Computed values

CrV2MoN4 (P3m1), (11-20) surface, 6.8 Å film | DFT-LDA (remark: doubtful: it includes the strain energy of another functional's geometry) | γ_surf 3.31 J/m2
AgAu3In8 (P422, No. 89) | DFT (PBEsol) | K0 75 GPa
Rh5Pd (P4/mmm), (110) surface, 5.7 Å film | optPBE-vdW (remark: doubtful) | mean density of states in a window of roughly ±0.2 eV centred on EF 1.697 states/eV per atom
TlZnCl3 (Cc, No. 9), neutral Zn-on-Tl antisite, 30 atoms per supercell | HSEsol | calculated largest gap near EF 2.354 eV | calculated highest occupied to lowest unoccupied eigenvalue gap 1.870 eV | total magnetic moment per cell 1 μB | max. atomic spin moment ms 0.365 μB
PbCdSTe (Pmm2), neutral Cd-on-Te antisite (next to 2 Cd and 4 Pb), 32-atom cell | HSE06 hybrid DFT | calculated largest gap near EF 0.548 eV | calculated highest occupied to lowest unoccupied eigenvalue gap 0.548 eV
Ba3LaS4 (P2/c, No. 13), neutral Ba vacancy (site 3 of 3), 32 atoms per supercell | r2SCAN meta-GGA | mean outward relaxation of the nearest neighbours around the defect 0.071 angstrom | largest host-atom relaxation distance 0.105 angstrom
Ag2CdSiS2Se2 (Fmm2), (110) surface, 8.5 Å film | PBEsol+D3 (remark: doubtful: it includes the strain energy of another functional's geometry) | γ_surf 0.93 J/m2
Zn2GeTe4 (I-42m, No. 121), (101) surface plane, t_film = 21.3 Å | HSEsol | electron affinity (EA) 4.21 eV
Zr3RhPd2Al3 (P-62m), (10-10) surface, 18.5 Å film | PET-MAD-S 1.6 (machine-learned potential) | γ_surf 2.03 J/m2
IrRhZnSn (F-43m, No. 216) | r2SCAN meta-GGA | cell parameter a 6.229 angstrom | mass density 13.17 g/cc | average nearest-neighbor distance ⟨dNN⟩ 2.697 angstrom | smallest interatomic separation 2.697 angstrom
Pt4Cu5Al (P-1), (100) surface, 8.4 Å film | MACE-MPA-0 (machine-learned potential) | γ_surf 1.59 J/m2
barium vanadium sulfide (C2221, No. 20), (110) surface plane, t_film = 5.7 Å | r2SCAN meta-GGA | average nearest-neighbor distance ⟨dNN⟩ 2.422 angstrom | film thickness (nucleus to nucleus) 3.450 angstrom | smallest interatomic separation 2.159 angstrom